According to DFT (PBEsol), trigonal CGe3Si2 in P3m1 (biaxially strained by +2% in the (10-10) plane, cell otherwise fixed) has a theoretical VBM–CBM gap of 0.00 eV. At the OFR2 level, monoclinic MnO8Rh2S in P2/m shows a theoretical VBM–CBM gap of 0.00 eV. According to HSE06 hybrid DFT, orthorhombic B2CoNi in Pmc2_1 has a theoretical VBM–CBM gap of 0.00 eV. At the HSE06 hybrid DFT level, Sn5SiGe6 in P3m1 shows a theoretical VBM–CBM gap of 0.00 eV. According to r2SCAN meta-GGA, orthorhombic Ag3Al4Co2In in Amm2 has a theoretical VBM–CBM gap of 0.00 eV. At the DFT-LDA level, tetragonal HfZnZr4 in P4/mmm (ε_biax = +1.5% in the (100) plane) shows a theoretical VBM–CBM gap of 0.00 eV. At the r2SCAN0+SOC level, tetragonal AuF6Ta in P4_2/mcm shows a theoretical VBM–CBM gap of 4.21 eV. At the evGW0@r2SCAN level, rhombohedral K2LiRb3Sb2 in R-3m shows a theoretical VBM–CBM gap of 1.67 eV. At the r2SCAN-L level, monoclinic CdI2O2Sr2 in C2/m shows a theoretical VBM–CBM gap of 3.36 eV. At the DFT (PBEsol) level, Ag2MgSiO4 in I-4 (on the lattice of Ag2CdSiO4) shows a theoretical VBM–CBM gap of 0.75 eV. At the DFT (PBEsol) level, tetragonal Ag4EuSn4Sr in P4mm shows a theoretical VBM–CBM gap of 0.00 eV. According to DFT (PBEsol), orthorhombic CdHg2S2Se in Cmc2_1 (at 1.5 GPa) has a theoretical VBM–CBM gap of 0.00 eV. At the PBEsol+DMFT level, ilmenite NiTiO3 in R-3 shows a theoretical VBM–CBM gap of 3.37 eV. At the LAK level, tetragonal AsCe2Cl2I in P4mm (under uniaxial strain of +3% in the [001] direction, other dimensions fixed) shows a theoretical VBM–CBM gap of 0.00 eV. At the r2SCAN+rVV10 level, monoclinic Cr3Se2Te2 in C2/m shows a theoretical VBM–CBM gap of 0.00 eV. At the r2SCAN meta-GGA level, Pt2Ge3 in P-3m1 shows a theoretical VBM–CBM gap of 0.00 eV.